Computed values

CsInAs (C2/m); DFT-PBEsol; mean distance d_avg of the 3 nearest atoms from the Cs site 3.469 Å